1. CrHg15Cu32O64 [I-4]: r2SCAN+U (remark: the magnetic order is undecided) maximum magnetic moment on an individual atom 2.49 μB, magnetisation μ_0M 0.04 T, Fermi-level spin polarization magnitude 32 %
2. Ga2CuO4 [I41/amd]: r2SCAN+U maximum magnetic moment on an individual atom 0.74 μB, magnetisation μ_0M 0.00 T, E(lowest non-FM order) − E(FM) -4 meV per magnetic atom
3. tetragonal Mn2Sb [P4/nmm]: DFT-r2SCAN (remark: the magnetic order is undecided) maximum magnetic moment on an individual atom 4.25 μB, magnetisation μ_0M 0.18 T, Fermi-level spin polarization magnitude 49 %, E(lowest non-FM order) − E(FM) -71 meV per magnetic atom [measured: ordered moment 3.9 μB (Cu2Sb type, for Mn, Mn2 site, antiparallel to Mn1), saturation magnetisation 0.29 T (tetragonal Fe2As type, 298 K)]
4. GaCa3O [Pm-3m]: r2SCAN+rVV10 maximum magnetic moment on an individual atom 0.22 μB, magnetisation μ_0M 0.00 T, Fermi-level spin polarization magnitude 0.00 %, E(lowest non-FM order) − E(FM) -12 meV per magnetic atom
5. FeCaF5 [P21/c]: r2SCAN+U maximum magnetic moment on an individual atom 4.03 μB, magnetisation μ_0M 0.00 T, E(lowest non-FM order) − E(FM) -36 meV per magnetic atom
6. Sn4CoMn [I422]: DFT-r2SCAN maximum magnetic moment on an individual atom 3.27 μB, magnetisation μ_0M 0.00 T, Fermi-level spin polarization magnitude 0.00 %, E(lowest non-FM order) − E(FM) -57 meV per magnetic atom
7. InRu3Co [Cm]: DFT-r2SCAN maximum magnetic moment on an individual atom 1.87 μB, magnetisation μ_0M 0.00 T, Fermi-level spin polarization magnitude 0.00 %, E(lowest non-FM order) − E(FM) -7 meV per magnetic atom
8. Fe9Nb2Zr [P3m1]: DFT-r2SCAN maximum magnetic moment on an individual atom 3.16 μB, magnetisation μ_0M 1.45 T, Fermi-level spin polarization magnitude 30 %, E(lowest non-FM order) − E(FM) 4 meV per magnetic atom
9. Ti4O5 [I4/m]: DFT-r2SCAN maximum magnetic moment on an individual atom 0.48 μB, magnetisation μ_0M 0.00 T, Fermi-level spin polarization magnitude 0.00 %, E(lowest non-FM order) − E(FM) -8 meV per magnetic atom
10. CoTi2S4 [C2/m]: DFT-r2SCAN maximum magnetic moment on an individual atom 1.76 μB, magnetisation μ_0M 0.00 T, Fermi-level spin polarization magnitude 0.00 %, E(lowest non-FM order) − E(FM) -26.3 meV per magnetic atom
11. V3S4 [P63/m]: DFT-r2SCAN maximum magnetic moment on an individual atom 1.71 μB, magnetisation μ_0M 0.00 T, Fermi-level spin polarization magnitude 0.00 %, E(lowest non-FM order) − E(FM) -119 meV per magnetic atom
12. Ta2FeS6 [C2/m]: r2SCAN+rVV10 (remark: the magnetic order is undecided) maximum magnetic moment on an individual atom 3.54 μB, magnetisation μ_0M 0.00 T, Fermi-level spin polarization magnitude 0.00 %, E(lowest non-FM order) − E(FM) -1 meV per magnetic atom
13. W2MnYO8 [Pc]: r2SCAN+U maximum magnetic moment on an individual atom 4.12 μB, magnetisation μ_0M 0.00 T, E(lowest non-FM order) − E(FM) -25 meV per magnetic atom
14. 6R-TaS2 [R3m]: r2SCAN+rVV10 (remark: the magnetic order is undecided) maximum magnetic moment on an individual atom 0.22 μB, magnetisation μ_0M 0.05 T, Fermi-level spin polarization magnitude 33 %
15. RhFeLaSi2 [P4/nmm]: DFT-r2SCAN maximum magnetic moment on an individual atom 2.44 μB, magnetisation μ_0M 0.00 T, Fermi-level spin polarization magnitude 0.00 %, E(lowest non-FM order) − E(FM) -64 meV per magnetic atom
16. Sn2La4Sb [I-42d]: DFT-r2SCAN (remark: the magnetic order is undecided) maximum magnetic moment on an individual atom 0.08 μB, magnetisation μ_0M 0.04 T, Fermi-level spin polarization magnitude 29 %, E(lowest non-FM order) − E(FM) 1 meV per magnetic atom